PBEsol gives Li$_3$EuBi$_2$S$_6$ (#12) an average of the 6 shortest interatomic distances from the Li site of 2.698 Å.